With LAK on r2SCAN geometries, we obtain for the O atom (of those within 4 Å) whose 1s level changes most at an O vacancy (charge 0) in amorphous 3:1:2 indium-gallium-zinc oxide (remark: such values missed their lab check; a learned potential made the glass; some sites may ionize in a larger cell; some sites include a lasting rearrangement of the glass) a size of the quadrupole coupling C_Q of ¹⁷O (mean over 18 sites) of 2.91 MHz, a size of the quadrupole coupling C_Q of ¹⁷O (lowest of 18 sites) of 0.29 MHz, a size of the quadrupole coupling C_Q of ¹⁷O (highest of 18 sites) of 5.73 MHz, a scatter (1σ) of the size of the quadrupole coupling C_Q of ¹⁷O (over 18 sites) of 1.27 MHz, a size of the quadrupole coupling C_Q of ¹⁷O (mean over the 3 sites where it's bonded to 3 In and 1 Zn) of 1.61 MHz and a size of the quadrupole coupling C_Q of ¹⁷O (mean over the 3 sites where it's bonded to 1 In, 1 Ga and 2 Zn) of 2.81 MHz.